Computed values

When TaNb2VTe8 (space group R3m) is calculated with r2SCAN+rVV10, the formation energy per atom is -0.47 eV atom⁻¹.